Calculated properties

Task: estimate the mBEEF result for Co5Au (Cmmm).
Answer: density of states N(E) averaged over approximately EF ± 0.2 eV 0.804 states/eV per atom, spin polarisation of the electronic states near the Fermi level -68.19 % and largest single-site spin moment (m_max) 1.885 μ_B

Task: estimate the r²SCAN+rVV10+SOC result for ZrTaSe2Te2 (No. 164).
Answer: density of states N(E) averaged over approximately EF ± 0.2 eV 0.465 states/eV per atom

Task: estimate the DFT-LDA result for YCo2B2 (No. 139) (keeping the YCo2P2 lattice).
Answer: density of states N(E) averaged over approximately EF ± 0.2 eV 0.636 states/eV per atom

Q: What does GGA-PBEsol give for Zr2CoGe (No. 11)?
A: The density of states N(E) averaged over approximately EF ± 0.2 eV is 0.941 states/eV per atom.

Task: estimate the PBEsol+SOC result for HfFe2Al (No. 225) (-2% uniaxial deformation along [110]).
Answer: density of states N(E) averaged over approximately EF ± 0.2 eV 1.026 states/eV per atom, largest single-site spin moment (m_max) 0.491 μ_B and maximum magnitude of the site-projected orbital moment 0.022 μ_B

Task: estimate the r²SCAN+D3(BJ)-ATM result for MoP (No. 187) (+3.6% shear deformation between [11-20] and [0001]).
Answer: density of states N(E) averaged over approximately EF ± 0.2 eV 0.367 states/eV per atom, average Fermi velocity 6.439 10⁵ m/s, strain energy 10.51 meV per atom and σ_shear 6.517 GPa

Task: estimate the r²SCAN result for AgCu (No. 166) (+1.5% uniaxial deformation along [0001]).
Answer: density of states N(E) averaged over approximately EF ± 0.2 eV 0.272 states/eV per atom, average Fermi velocity 12.87 10⁵ m/s, strain energy 1.565 meV per atom and applied uniaxial stress (σ > 0 for tension) 2.490 GPa

Task: estimate the WC result for FeCoAl (I4mm).
Answer: density of states N(E) averaged over approximately EF ± 0.2 eV 0.660 states/eV per atom, average Fermi velocity 3.079 10⁵ m/s, spin polarisation of the electronic states near the Fermi level -33.32 %, largest single-site spin moment (m_max) 2.038 μ_B, magnetocrystalline anisotropy K per atom (K > 0 for an easy axis) 0.103 meV per atom and magnetocrystalline anisotropy energy density (positive for an easy axis) 1.428 MJ/m³